DFT results

compound; system; theory; remark; core-level Si 2p binding-energy shift (relative to the mean line inside the amorphous SiO2 without the defect) [eV]; initial-state part of the Si 2p shift (relative to the mean line inside the amorphous SiO2 without the defect) [eV]; final-state (screening) part of the Si 2p shift (relative to the mean line inside the amorphous SiO2 without the defect) [eV]
o-Hf0.5Zr0.5O2(100)/a-SiO2 heterostructure; "Si atom (bonded to 2 O at 1.65 to 1.74 Å, 1 Hf at 2.60 Å and 1 Zr at 2.76 Å; 1.0 Å from the defect's centre; 0.1 Å into the amorphous SiO2 from the interface) at an O vacancy (charge -2; 0.4 Å into the orthorhombic Hf0.5Zr0.5O2 from the interface) in a stack"; PBEsol ΔSCF on HSE06 geometries; "atoms' shifts narrowly missed their lab check; one small model of the interface; the alloy is an ordered stand-in; the frozen core made Si's shifts 12% too large in test molecules"; -3.92; -2.40; -1.52